Computed values

1. Ti-V-Fe compound Ti₂VFe [P4/mmm], (1 1 0) face, 4.1 Å thin film: PBEsol mean nearest-neighbor separation 2.391 angstrom, film thickness (nucleus to nucleus) 2.192 angstrom, minimum nearest-neighbour distance 2.361 angstrom
2. Au3CuIn [P21/c], (001) surface, 8.3 Å film: r2SCAN mean nearest-neighbor separation 2.654 angstrom, film thickness (nucleus to nucleus) 7.154 angstrom, minimum nearest-neighbour distance 2.594 angstrom
3. ordered Rb₀.₅Li₀.₅Cl [P4/nmm], (1 0 0) face, 4.7 Å thin film: HSE06 mean nearest-neighbor separation 2.532 angstrom, film thickness (nucleus to nucleus) 2.657 angstrom, minimum nearest-neighbour distance 2.287 angstrom
4. trigonal Na3InCl6 [P-31c], (0001) surface, 18.5 Å film: HSE06 mean nearest-neighbor separation 2.608 angstrom, film thickness (nucleus to nucleus) 15.69 angstrom, minimum nearest-neighbour distance 2.463 angstrom
5. strontium silver vanadium telluride (SrAgVTe₃) [P2₁/m], (0 0 1) face, 9.4 Å thin film: r2SCAN mean nearest-neighbor separation 2.837 angstrom, film thickness (nucleus to nucleus) 7.219 angstrom, minimum nearest-neighbour distance 2.687 angstrom
6. Rh-Ni compound RhNi [I4₁/amd], (1 0 0) face, 9.0 Å thin film: PBEsol mean nearest-neighbor separation 2.509 angstrom, film thickness (nucleus to nucleus) 7.094 angstrom, minimum nearest-neighbour distance 2.487 angstrom
7. Sr-Mg-Ir compound SrMg₂Ir₂, (100) film, ~11 Å thick, indexed on the ordered crystal's axes, outermost Ir replaced by Ru: PBEsol mean nearest-neighbor separation 2.630 angstrom, thickness between the outermost atoms 8.712 angstrom, distance from a substituent to the closest unsubstituted atom of the slab 2.621 angstrom
8. HfTaS₂Se₂ [Cm], sheet, layer count 2: r2SCAN+D3(BJ) mean nearest-neighbor separation 2.526 angstrom, thickness between the outermost atoms 9.173 angstrom, mean spacing of neighbouring layers 6.074 angstrom
9. Ca-La-Ir compound Ca₂LaIr [Pnma], (1 0 0) face, 11.3 Å thin film: PBEsol mean nearest-neighbor separation 2.764 angstrom, film thickness (nucleus to nucleus) 10.17 angstrom, minimum nearest-neighbour distance 2.526 angstrom
10. AgPS [Pnma], (1 0 0) face, 17.7 Å thin film: HSE06 mean nearest-neighbor separation 2.189 angstrom, film thickness (nucleus to nucleus) 15.93 angstrom, minimum nearest-neighbour distance 2.060 angstrom
11. Pt-Cu compound Pt₂Cu, (0001) film, about 13 Å thick, with palladium in place of the outermost platinum: PBEsol mean nearest-neighbor separation 2.606 angstrom, thickness between the outermost atoms 10.73 angstrom, distance from a substituent to the closest unsubstituted atom of the slab 2.597 angstrom
12. ordered Ba₂Si₀.₅Ge₀.₅ [R3̄m], (101̄0) face, 9.6 Å thin film: r2SCAN mean nearest-neighbor separation 3.302 angstrom, film thickness (nucleus to nucleus) 8.761 angstrom, minimum nearest-neighbour distance 3.147 angstrom
13. GaAl₂AsSb₂ [Cm], (0 1 0) face, 4.2 Å thin film: HSE06 mean nearest-neighbor separation 2.478 angstrom, film thickness (nucleus to nucleus) 2.848 angstrom, minimum nearest-neighbour distance 2.393 angstrom
14. calcium magnesium arsenide (CaMg₅As₄) [P3̄m1], (112̄0) face, 8.6 Å thin film: HSE06 mean nearest-neighbor separation 2.654 angstrom, film thickness (nucleus to nucleus) 6.784 angstrom, minimum nearest-neighbour distance 2.589 angstrom
15. SrAu2SnSe4 [I222], (010) surface, 11.8 Å film: PBEsol mean nearest-neighbor separation 2.555 angstrom, film thickness (nucleus to nucleus) 10.98 angstrom, minimum nearest-neighbour distance 2.434 angstrom
16. silver lead bromide (Ag₂PbBr₄) [C2/m], (1 1 0) face, 12.7 Å thin film: r2SCAN mean nearest-neighbor separation 2.663 angstrom, film thickness (nucleus to nucleus) 11.50 angstrom, minimum nearest-neighbour distance 2.547 angstrom